Simulation summary

PBEsol+DMFT at 600 K with a fixed double counting predicts that CuNi₄Sr (space group P-6m2, No. 187) (double counting: fixed, kelvin: 600) has a magnetic-ion contribution to the states at the poorer edge of the DMFT gap (0 if there is no gap or a wide band sets it) of 0.0 %. r2SCAN+rVV10 predicts that NaMnO2 (space group Pmmn) has a net magnetic moment μ of 0.0 μB/atom. r2SCAN+U predicts that VRbO₂ (space group I-42d, No. 122) has a ΔHf of -2.1 eV/atom. r2SCAN meta-GGA gives Pb₃Pd₉Na₈ (space group C2/m, No. 12) a net magnetic moment μ of 0.0 μB/atom. the RPA on formation and cohesion (on PBEsol's orbitals) gives CuAgS₄ (space group P2/m, No. 10) a RPA formation energy of -0.06 eV/atom and a RPA atomization energy per atom of 2.84 eV/atom. r2SCAN+U gives CoAg₃F₆ (space group P2₁/c, No. 14) a volume of 14 Å^3/atom. r2SCAN meta-GGA predicts that RuCrBa₂O₆ (space group R-3m, No. 166) has a ΔHf of -2.4 eV/atom. r2SCAN+U predicts that V₃Li₅Te₇O₃₀ (space group P1, No. 1) has a ΔHf of -1.6 eV/atom.